Simulation summary

We ran r²SCAN on the (010) surface of Tl2Cu2HfS4 (C2/m) (3.7 Å film) and found that its average nearest-neighbor distance ⟨d_NN⟩ is 2.419 angstrom, its film thickness measured between the outermost atomic centers is 3.189 angstrom and its min. internuclear distance is 2.226 angstrom.
We ran GGA-PBEsol on a (001) film of TiTaSn (about 7 Å thick, with Sb for the outermost Sn) and found that its work function Φ is 3.53 eV.
When Ca_Mg (site 1 of 2) in Mg3HfZr12 (P4/mmm) (site fraction 1/6) is calculated with r²SCAN, the a-axis length is 4.527 angstrom, the c is 17.99 angstrom, the mean distance between the dopant and its 12 nearest neighbours is 3.246 angstrom and the relative change in volume per atom is 1.511 %.
We ran HSE on a (110) thin film of Ca2PdAu (approximately 10 Å thick, with Sc on the outermost Ca sites) and found that its work function Φ is 3.43 eV.
We ran LDA on Ti3Nb2W2N7 (P3m1) and found that its electronic density of states near the Fermi level (within about 0.4 eV) is 0.387 states/eV per atom.
We ran vdW-DF3-opt2 on the (10-10) surface of rhombohedral BaBiO3 (R-3) (7.1 Å film) and found that its VBM depth below vacuum is 5.25 eV.
We ran GGA-PBEsol on SrGa5 (P6/mmm) and found that its V/N is 20.3 Å³ per atom.
We ran SevenNet-l3i5 (machine-learned potential) on H_i⁰ in Ca4GeSe5 (I4) (30-atom simulation cell, with respect to the elemental phases) and found that its formation energy is 0.54 eV.